{"formula": "Ni₂CuAl₃", "sg": "P4/mmm, tetragonal", "xc": "DFT (PBEsol)", "mean density of states in a window of roughly ±0.4 eV centred on EF [states/eV per atom]": 0.300}
{"formula": "YbCr2Si2", "sg": "I4/mmm", "xc": "DFT (PBEsol)", "remark": "doubtful", "mean density of states in a window of roughly ±0.4 eV centred on EF [states/eV per atom]": 2.279}
{"formula": "LaCuGa", "sg": "P31m", "case": "neutral H interstitial, 27-atom cell", "xc": "N12", "mean density of states in a window of roughly ±0.4 eV centred on EF [states/eV per atom]": 0.595}
{"formula": "Sr₂Ga₂Ge", "sg": "C2/m, monoclinic", "case": "neutral Krᵢ, 30-atom cell", "xc": "hybrid DFT (HSE06)", "mean density of states in a window of roughly ±0.4 eV centred on EF [states/eV per atom]": 0.293}
{"formula": "Nb2Ni9Cu", "sg": "P4/mmm", "case": "W substituting for Nb, 1 in 8", "xc": "r²SCAN+rVV10+SOC", "mean density of states in a window of roughly ±0.4 eV centred on EF [states/eV per atom]": 0.622}
{"formula": "SrCaCoMoO₆", "sg": "I4̄, tetragonal", "xc": "DFT-LDA", "mean density of states in a window of roughly ±0.4 eV centred on EF [states/eV per atom]": 0.341, "spin polarization around the Fermi energy [%]": -81.19, "largest on-site spin moment [μB]": 2.486}
{"formula": "MgCu2SnTe4", "sg": "P-42m", "case": "neutral Te-on-Sn antisite, 32-atom cell", "xc": "BEEF-vdW", "mean density of states in a window of roughly ±0.4 eV centred on EF [states/eV per atom]": 0.215}
{"formula": "GdNiO3", "sg": "Pnma", "case": "N substituting for O (4-fold site), 1 in 24", "xc": "DFT (r2SCAN)", "mean density of states in a window of roughly ±0.4 eV centred on EF [states/eV per atom]": 0.135, "spin polarization around the Fermi energy [%]": 95.72, "largest on-site spin moment [μB]": 6.923}